DFT results

| formula | symmetry | method | remark | result |
|---|---|---|---|---|
| Fe7Al3H2 | Cmmm | r²SCAN | - | closest Fe–H contact distance 1.84 Å; closest Fe–Al contact distance 2.59 Å |
| TaWS4 | Amm2, orthorhombic | r2SCAN+rVV10 | - | unscreened Drude plasma energy 2.18 eV; unscreened plasma energy (minimum over polarisation directions) 0.47 eV; lowest plasmon energy 1.01 eV; interband threshold energy Eib 0.32 eV; photon-energy span of the clear window above the plasmon 1.22 eV; solar absorptance of an opaque sample 70 % |
| Rb2AgTaSe4 | Fddd | r2SCAN+rVV10 | - | formation enthalpy -1.08 eV/atom |
| SrPdAs | P63/mmc, hexagonal | r²SCAN | - | spectral position of the reflectivity minimum 720 nm; reflectivity at the bottom of the spectral dip 31 % |
| LaCrN3 | C2/c | r²SCAN | - | occupation n_2p per N atom 3.8; centre of gravity of the occupied N 2p states with respect to the top of the valence band -2.24 eV |
| C5H9CuNO5 | P-1, triclinic | r2SCAN+rVV10 | - | average electron effective mass 26.00 m0 |
| La7Ru2Ag2 | Imm2 | r²SCAN | - | occupation n_5d per La atom 2.2; barycentre of the filled part of the La 5d band referenced to the Fermi energy -1.54 eV; occupation n_4f per La atom 0.2; barycentre of the filled part of the La 4f band referenced to the Fermi energy -1.46 eV; occupation n_4d per Ru atom 7.4; barycentre of the filled part of the Ru 4d band referenced to the Fermi energy -1.99 eV |
| Cs2K2OCl2 | I4/mmm | HSE | - | theoretical VBM–CBM gap 2.53 eV |
| Zr3NbN4 | R-3m, rhombohedral | r²SCAN | - | main component Vzz of the EFG tensor at Nb -0.57 ×10²¹ V/m²; niobium electric field gradient (EFG) asymmetry parameter 0.00; absolute value of the nuclear quadrupole coupling constant of niobium 4.38 MHz; maximum niobium nuclear quadrupole resonance (NQR) frequency 0.730 MHz |
| MgCu5Zn4 | P4/mmm | r²SCAN | - | lightness in the CIE L*a*b* color space 81; color coordinate a* 22; CIELAB yellow-blue coordinate b* 8; C* (CIELAB color) 23 |
| TbRh2Ge2 | I4/mmm, tetragonal | r²SCAN | - | worst-axis ρ0λ 20.9 ×10⁻¹⁶ Ω m² |
| BaCu8Mg2V6O26 | Pm | r²SCAN | - | conduction-band density-of-states effective mass 8.4 m0; effective density of states in the conduction band at 300 K 6.1e+20 cm⁻³; ΔE to next CB (same spin) 0.06 eV; absolute energy difference between the majority- and minority-spin conduction band edges 0.07 eV; valence-band hole effective mass 3.2 m0; hole density-of-states effective mass 2.1 m0 |
| WCo3 | P-6m2, hexagonal | r²SCAN | - | average Bader charge of W 0.17 e; average Bader charge of Co -0.06 e |
| Sc2Pd9Te | P4/mmm, tetragonal | r²SCAN | - | unscreened Drude plasma energy 3.08 eV; unscreened plasma energy (minimum over polarisation directions) 2.03 eV; solar absorptance of an opaque sample 44 %; visible transmittance T_vis at a film thickness of 10 nm 16 %; spectral extent of optical hyperbolicity 0.00 eV; mean interband ε″ (800–2500 nm) 33 |
| Ba6Ge5N2 | Pmmn | r²SCAN | - | elastic stiffness C44 16.9 GPa; elastic stiffness C55 21.6 GPa; elastic stiffness C66 27.2 GPa |
| ZrTi3Mn2 | P4/mmm | r²SCAN | - | atomic volume 15.6 Å³ per atom |
| Sc6AuSb2 | P-62m, hexagonal | r²SCAN | - | scandium 3d density of states at the Fermi energy per eV per scandium atom 0.81; gold 5d density of states at the Fermi energy per eV per gold atom 0.072; antimony 5s density of states at the Fermi energy per eV per antimony atom 0.007; antimony 5p density of states at the Fermi energy per eV per antimony atom 0.054 |
| MgNi4Zn3 | P4/mmm, tetragonal | r²SCAN | - | DOS at the Fermi level 0.27 per eV per atom |
| Ti3NbSn2C2 | P3m1, trigonal | r²SCAN | - | 400–700 nm absorption cross section per volume of a sphere in water in the small-particle limit 13 μm²/μm³; 700–1350 nm absorption cross section per volume of a sphere in water in the small-particle limit 6.6 μm²/μm³ |
| C10H7Br3N2O | P-1, triclinic | r2SCAN+rVV10 | - | closest C–H contact distance 1.08 Å; closest O–N contact distance 1.26 Å; closest C–N contact distance 1.32 Å; nearest-neighbour spacing d(C–C) 1.37 Å; closest C–Br contact distance 1.89 Å |
| In5Se5Br | Pmn21, orthorhombic | r2SCAN+rVV10 | - | band gap pressure coefficient -105 meV/GPa; theoretical hydrostatic deformation potential of the gap (dE_g/dlnV) 3.72 eV; theoretical logarithmic volume derivative of the minimum direct bandgap 2.25 eV; bulk modulus −V(∂P/∂V) 35.4 GPa |
| Sr6Ga2N | P21/c, monoclinic | r²SCAN | - | ⟨V_Bader⟩(Sr) 25.3 Å³; ⟨V_Bader⟩(Ga) 61.2 Å³; ⟨V_Bader⟩(N) 21.6 Å³ |
| manganese dioxide (MnO2) | R-3m, rhombohedral | r2SCAN+U+rVV10 | - | conduction-band density-of-states effective mass 2.0 m0; effective density of states in the conduction band at 300 K 7.1e+19 cm⁻³; ΔE to next CB (same spin) 0.37 eV; absolute energy difference between the majority- and minority-spin conduction band edges 0.62 eV; valence-band hole effective mass 4.7 m0; hole density-of-states effective mass 14 m0 |
| Mg3MoPt12 | P4/mmm, tetragonal | r²SCAN | - | formation enthalpy -0.56 eV/atom |
| Cs5CuP2 | P63/mmc, hexagonal | r2SCAN+rVV10 | - | atomic volume 38.3 Å³ per atom |
| Ca3SiO | Imma | r²SCAN | - | splitting of the top two valence bands 0.00 eV |
| BaRhIr2Ga4 | R-3m, rhombohedral | r²SCAN | - | average Bader charge of Ba 1.20 e; average Bader charge of Rh -0.49 e; average Bader charge of Ir -1.25 e; average Bader charge of Ga 0.44 e |
| Bi2ScO4F | P4/mmm | r2SCAN shifted to the HSE06 gap | - | long-wavelength refractive index 2.20; high-frequency dielectric constant 4.86; index of refraction at 589 nm 2.29; static electronic birefringence 0.038; optical birefringence at 589 nm 0.086; E_onset (direct absorption, α = 1/μm) 2.75 eV |
| C34H18O20Sr5 | P-1, triclinic | r2SCAN+rVV10 | - | elastic stiffness C24 -2.0 GPa; elastic stiffness C25 0.0 GPa; elastic stiffness C26 6.1 GPa; elastic stiffness C34 1.6 GPa; elastic stiffness C35 3.9 GPa; elastic stiffness C36 2.3 GPa |
| Sc6ZnP2Se3 | C2/m | r²SCAN | - | G-modulus 49.8 GPa; Young's modulus of elasticity 125 GPa; Poisson ratio 0.26; volumetric mass density 4.42 g/cm^3; bulk modulus −V(∂P/∂V) 86.9 GPa; AU 0.88 |
| Mg3Pt12Sb | P4/mmm, tetragonal | r²SCAN | metallic, and in good metals electrons carry most of the heat | electron thermal conductivity ke at 300 K (WF law) 22 W m⁻¹ K⁻¹; Pugh's ratio B/G 2.79; longitudinal sound velocity 4.26 km/s; shear wave velocity 2.10 km/s; average sound speed v_avg 2.35 km/s; Debye temperature 281 K; lower limit of lattice thermal conductivity 0.76 W m⁻¹ K⁻¹ |
| SmCoSb2 | P4/nmm, tetragonal | r²SCAN | - | average Bader charge of Sm 1.54 e; average Bader charge of Co -0.25 e; average Bader charge of Sb -0.64 e |